Computed values

[optB86b-vdW] bilayer of GaSe-type GaInSe2 (Se-In-Ga-Se from the bottom) on GaSe-type GaInSe2 (Se-Ga-In-Se from the bottom) midway between AbbA BaaB and AbbA CbbC stacking, sites lettered from the bottom, anions in capitals (remark: not checked against measurements; sensitive to the choice of valence shells): E − E(AbbA BaaB) = 15.07 meV per unit cell, interlayer separation measured between the facing planes of atoms = 3.204 angstrom
[HSE06 ΔSCF on r2SCAN+rVV10 geometries] a-SiO2 with OH coverage of 4.1 nm⁻², C atom (in C6H16NSi; bonded to 3 H and C; one of 2 alike) of the adsorbed product of the step O-H* + SiMe3(NEt2) → O-SiMe2(NEt2)* + CH4, coverage 0.69 per nm² (remark: not checked against measurements; one small patch, and a learned potential made the glass; the surface is metastable, as it has a lower form; the product may have lower forms): core-level C 1s binding-energy shift (relative to C bonded to 3 H and C in gaseous SiMe3(NEt2)) = -0.18 eV